DFT results

Task: estimate the transition-state theory on optB88-vdW//r2SCAN+rVV10 result for the reaction Hf(OtBu)4 → C16H35HfO4* + H* (by C-H scission; Hf(OtBu)4 = tetrakis(tert-butoxo)hafnium) on clean (0001) facet of Ru (1.57 nm² cell, gas at 10 Pa) (remark: r2SCAN+rVV10 missed its lab check on sticking probabilities; with estimated vibrations).
Answer: Arrhenius Ea of the reaction from the adsorbed state at 250 °C 0.54 eV, log10 of the surface reaction rate constant relative to the adsorbed state, k in s⁻¹, T = 250 °C 8.0, log10(k_rev/s⁻¹) at 250 °C 6.2 and lg of the reactive collision probability at the surface at 250 °C 0.0

Q: What does DD-PBE0 on HSE06 geometries give for Pt on Si's site next to interstitial O in diamond cubic Si [Fd-3m] (charge -1, spin 1/2, about Cs symmetry, nucleus: Si with 4 Si at 2.33 to 2.37 Å, 3.99 Å from the atom with the most spin, mean of 2 alike) (remark: sensitive to the k-mesh; rough, as it's sensitive to the k-mesh; the isotropic part lacks core polarization)?
A: The ²⁹Si Fermi contact term is -15.6 MHz and the b(²⁹Si) (A∥ = a + 2b) is -2.97 MHz.